Simulation summary

When a Zn atom (bonded to 4 O at 1.92 to 2.39 Å) in amorphous InGaZnO<sub>4</sub> quenched at 3 K/ps (defect-free, quenched sample 1) is calculated with LAK on r²SCAN geometries (remark: such values missed their lab check; a learned potential made the glass), the quadrupole coupling C_Q of ⁶⁷Zn is 37.5 MHz.